clean (0001) surface of ruthenium in comparison with amorphous HfO₂ bearing 6.7 OH per square nanometer, initial uptake of tetrakis(dimethylamido)hafnium after the inhibitor diethyl sulfide (100 Pa; a layer with a one-molecule gap in each cell wherever it stays), precursor at 10 Pa by transition-state theory on r2SCAN+rVV10 (no better than guessing on published processes) (remark: this method missed its lab check on sticking probabilities; first steps on ideal surfaces, not a film's selectivity; one patch of a glass that a learned potential made; the limits are for a further step that takes 1 s or no time; this approach missed its lab check on selectivity; uptake on Ru(0001) is rough) -> minimum log10 ratio of the uptake rate on Ru(0001) to that on HfO₂ at 150 °C -3.4, minimum log10 ratio of the uptake rate on Ru(0001) to that on HfO₂ at 250 °C -4.8, minimum log10 ratio of the uptake rate on Ru(0001) to that on HfO₂ at 350 °C -5.7, upper limit of the log10 uptake-rate ratio Ru(0001)/HfO₂ at 150 °C -0.3, upper limit of the log10 uptake-rate ratio Ru(0001)/HfO₂ at 250 °C -2.1, upper limit of the log10 uptake-rate ratio Ru(0001)/HfO₂ at 350 °C -3.4